| compound | space group | theory | directionally averaged hole effective mass (harmonic mean) [m₀] | arithmetic mean of the Voigt and Reuss shear moduli [GPa] | Hill Young's modulus EH [GPa] | max. Γ phonon freq. (computed cell) [cm⁻¹] | Poisson's ratio (Voigt–Reuss–Hill average) | vL (polycrystal) [km/s] |
|---|---|---|---|---|---|---|---|---|
| cesium thallium copper bromide CsTlCu2Br4 | I222, #23 | DFT (PBEsol) | 2.413 | 2.39 | 6.58 | 309.0 | 0.379 | 1.581 |